{"formula": "Ag₃Al", "sg": "I4/mmm, No. 139", "case": "lattice fixed to that of Hg₃Al", "xc": "DFT-PBE", "density of states within about 0.2 eV of the Fermi level [states/eV per atom]": 0.318, "mean Fermi velocity [10⁵ m/s]": 8.425}
{"formula": "wurtzite InAs", "sg": "P63mc", "xc": "r2SCAN+SOC", "elastic constant C44 [GPa]": 23.28, "Poisson's ratio (Hill average)": 0.287, "Vickers hardness (empirical estimate) [GPa]": 4.250, "longitudinal speed of sound in a polycrystal [km/s]": 4.128, "transverse speed of sound in a polycrystal [km/s]": 2.255, "elastic Debye temperature [K]": 245.2, "measured": "InAs (F-43m): Poisson's ratio = 0.3, microindentation hardness = 380 kgf/mm², longitudinal speed of sound = 4.2 km/s, transverse speed of sound = 2.35 km/s; InAs (sphalerite, F-43m): Debye temperature = 249 K (0 K)"}
{"formula": "InAlSe₂", "sg": "Cm, No. 8", "xc": "GLLB-SC", "hole mass (harmonic mean over directions) [m_e]": 0.389}
{"formula": "CuAgIn5Sn", "sg": "P4mm", "case": "at 0.5 GPa", "xc": "DFT (r2SCAN)", "volume [Å³/atom]": 22.5}